{"formula": "amorphous InGaZnO4 of low density (5.24 g/cm³)", "case": "In atom (neighbours O at 2.12, 2.13, 2.14, 2.17 and 2.20 Å; nearest metal In at 3.23 Å; 3.73 Å from the defect) at an O vacancy (charge +1; the missing O was bonded to 2 Ga and 1 Zn; nearest metals Ga at 1.8 Å, Zn at 2.1 Å, Ga at 2.5 Å, In at 3.4 Å and In at 3.7 Å)", "xc": "LAK on r2SCAN geometries", "remark": "a learned potential made the glass; this form is never the stable one in HSE06", "net s spin on the atom (in its PAW sphere) [electrons]": 0.001, "net p spin on the atom (in its PAW sphere) [electrons]": 0.000, "net d spin on the atom (in its PAW sphere) [electrons]": 0.000}